Be2SnSiAs4 (space group I-4, No. 82) by DFT-PBEsol → C13 49.32 GPa, C33 120.5 GPa, C44 59.65 GPa, Poisson's ratio from the Hill-averaged bulk and shear moduli 0.228
YRhH6 (space group R-3m, No. 166), Hf on the Y site (Hf_Y), 1/8 substitution by DFT-HSE06 (remark: doubtful: it includes the strain energy of another functional's geometry) → substitution energy 3.33 eV